DFT results

[r²SCAN+rVV10] Rb2GdTbS4 (P-3m1, trigonal): enthalpy of formation = -2.2 eV/atom
[r2SCAN] NiIr2Zn5 (I4/mmm, tetragonal): number of 3d electrons per nickel atom in filled states = 9.1, mean energy of the filled nickel 3d states measured from the Fermi level = -1.65 eV, number of 5d electrons per iridium atom in filled states = 8.6, mean energy of the filled iridium 5d states measured from the Fermi level = -2.89 eV, number of 3d electrons per zinc atom in filled states = 10, mean energy of the filled zinc 3d states measured from the Fermi level = -7.64 eV
[r2SCAN] Ta4Al3 (P6/mmm): dNN(Ta–Ta) = 2.46 Å, dNN(Al–Al) = 2.56 Å
[r2SCAN] CsRbGeSe3 (C2/m, monoclinic): Eg (r2SCAN, no SOC) = 1.91 eV
[r2SCAN] EuGaSn (P63/mmc, hexagonal): d ln μ/d ln V of the magnetic moment μ = 0.03, incompressibility K = 43.7 GPa
[r2SCAN] La2Rh3AgGe4 (P-4m2, tetragonal): intensity reflection coefficient at 450 nm = 42 %, intensity reflection coefficient at 550 nm = 44 %, intensity reflection coefficient at 633 nm = 52 %, intensity reflection coefficient at 650 nm = 53 %
[r2SCAN] YAl3 (P63/mmc, hexagonal): unscreened free-electron (Drude) plasma energy = 4.40 eV, smallest eigenvalue of the unscreened plasma frequency tensor = 4.15 eV, lowest plasmon excitation energy = 14.90 eV, fraction of incident sunlight absorbed by an opaque specimen = 37 %, T_vis of a 10 nm film = 14 %, width of the hyperbolic region = 0.00 eV
[r²SCAN+rVV10] C16H12Mn3N2O16 (P-1): bulk modulus B0 = 36 GPa